{"compound": "amorphous mixed oxide of indium, gallium and zinc in the atomic proportions 2:1:3", "system": "Zn atom (bonded to 5 O; 3.49 Å from the defect) at interstitial H (charge -1; as H on metal; nearest metals Ga at 1.6 Å, Ga at 2.0 Å, Zn at 2.6 Å, Zn at 3.1 Å and In at 3.3 Å)", "method": "r2SCAN", "remark": "not checked against measurements; a learned potential made the glass; usually not the lowest form at this charge; without the cell's charged background, about 0.2 eV higher per unit of positive charge; with the core hole its sign may differ", "Zn 1s binding energy shift in the initial-state approximation, relative to the Zn mean in the pristine film [eV]": 0.10, "Zn 1s binding energy shift without final-state effects, relative to the same atom in the absence of the defect [eV]": -0.02}
{"compound": "InGaZnO₄ with an amorphous structure", "system": "Zn atom (with a share of the trapped electrons; neighbours O at 2.08, 2.08, 2.08 and 2.30 Å; nearest metal Zn at 2.53 Å; 1.79 Å from the defect) at an O vacancy holding one H (charge -1; as H on metal; the missing O was bonded to 3 In and 1 Zn; nearest metals Zn at 1.5 Å, Zn at 1.7 Å, Zn at 1.8 Å, Zn at 2.4 Å and Zn at 3.2 Å)", "method": "r2SCAN", "remark": "not checked against measurements; a learned potential made the glass; metals trap two of the electrons, and in HSE06 such forms are almost never as stable as charge +1; includes a lasting rearrangement of the glass; without the cell's charged background, about 0.2 eV higher per unit of positive charge; with the core hole its sign may differ", "Zn 1s binding energy shift in the initial-state approximation, relative to the Zn mean in the pristine film [eV]": 0.64, "Zn 1s binding energy shift without final-state effects, relative to the same atom in the absence of the defect [eV]": 0.62}
{"compound": "amorphous In-Zn oxide (In:Zn = 1:3)", "system": "Zn atom (bonded to 4 O; 4.00 Å from the defect) at interstitial H (charge -1; as H on metal; nearest metals Zn at 1.7 Å, Zn at 1.7 Å, In at 2.6 Å, Zn at 2.8 Å and Zn at 3.0 Å)", "method": "r2SCAN", "remark": "not checked against measurements; a learned potential made the glass; usually not the lowest form at this charge; includes a lasting rearrangement of the glass; without the cell's charged background, about 0.2 eV higher per unit of positive charge; with the core hole its sign may differ", "Zn 1s binding energy shift in the initial-state approximation, relative to the Zn mean in the pristine film [eV]": -0.28, "Zn 1s binding energy shift without final-state effects, relative to the same atom in the absence of the defect [eV]": -0.09}
{"compound": "amorphous mixed oxide of indium, gallium and zinc in the atomic proportions 1:3:6", "system": "Zn atom (bonded to 4 O; 3.42 Å from the defect) at interstitial H (charge -1; as a hydroxyl; nearest metals Zn at 2.4 Å, Ga at 2.4 Å, Zn at 2.6 Å, Ga at 2.9 Å and Zn at 3.2 Å)", "method": "r2SCAN", "remark": "not checked against measurements; a learned potential made the glass; it may ionize in a larger cell; metals trap two of the electrons, and in HSE06 such forms are almost never as stable as charge +1; without the cell's charged background, about 0.2 eV higher per unit of positive charge; with the core hole its sign may differ", "Zn 1s binding energy shift in the initial-state approximation, relative to the Zn mean in the pristine film [eV]": 0.13, "Zn 1s binding energy shift without final-state effects, relative to the same atom in the absence of the defect [eV]": -0.05}
{"compound": "amorphous mixed oxide of indium, gallium and zinc in the atomic proportions 1:1:4", "system": "Zn atom (bonded to 4 O; 3.99 Å from the defect) at interstitial H (charge -1; as H on metal; nearest metals Zn at 1.6 Å, Zn at 1.8 Å, In at 2.9 Å, Zn at 3.0 Å and In at 3.3 Å)", "method": "r2SCAN", "remark": "not checked against measurements; a learned potential made the glass; usually not the lowest form at this charge; without the cell's charged background, about 0.2 eV higher per unit of positive charge; with the core hole its sign may differ", "Zn 1s binding energy shift in the initial-state approximation, relative to the Zn mean in the pristine film [eV]": -0.10, "Zn 1s binding energy shift without final-state effects, relative to the same atom in the absence of the defect [eV]": 0.11}
{"compound": "amorphous mixed oxide of indium, gallium and zinc in the atomic proportions 1:1:2", "system": "Zn atom (bonded to 4 O; 3.68 Å from the defect) at an O vacancy (charge 0; the missing O was bonded to 2 Ga and 1 Zn; nearest metals Ga at 1.4 Å, Ga at 1.4 Å, Zn at 2.1 Å, In at 3.1 Å and Zn at 3.2 Å)", "method": "r2SCAN", "remark": "not checked against measurements; a learned potential made the glass; with the core hole its sign may differ", "Zn 1s binding energy shift in the initial-state approximation, relative to the Zn mean in the pristine film [eV]": -0.06, "Zn 1s binding energy shift without final-state effects, relative to the same atom in the absence of the defect [eV]": 0.06}
{"compound": "amorphous ternary oxide containing gallium and zinc in a mole ratio of 2 to 1", "system": "Zn atom (bonded to 4 O; 2.66 Å from the defect) at interstitial H (charge -1; as a hydroxyl; nearest metals Zn at 2.6 Å, Zn at 2.6 Å, Zn at 2.6 Å, Zn at 2.7 Å and Zn at 2.7 Å)", "method": "r2SCAN", "remark": "not checked against measurements; a learned potential made the glass; metals trap two of the electrons, and in HSE06 such forms are almost never as stable as charge +1; includes a lasting rearrangement of the glass; without the cell's charged background, about 0.2 eV higher per unit of positive charge; with the core hole its sign may differ", "Zn 1s binding energy shift in the initial-state approximation, relative to the Zn mean in the pristine film [eV]": -0.20, "Zn 1s binding energy shift without final-state effects, relative to the same atom in the absence of the defect [eV]": -0.13}
{"compound": "amorphous mixed oxide of indium, gallium and zinc in the atomic proportions 3:1:2", "system": "Zn atom (bonded to 3 O; to 4 O without the defect; 1.70 Å from the defect) at an O vacancy (charge 0; the missing O was bonded to 2 In and 2 Zn; nearest metals Zn at 1.7 Å, In at 2.0 Å, Zn at 2.3 Å, In at 2.5 Å and In at 3.2 Å)", "method": "r2SCAN", "remark": "not checked against measurements; a learned potential made the glass; it may ionize in a larger cell; with the core hole its sign may differ", "Zn 1s binding energy shift in the initial-state approximation, relative to the Zn mean in the pristine film [eV]": 1.01, "Zn 1s binding energy shift without final-state effects, relative to the same atom in the absence of the defect [eV]": 0.78}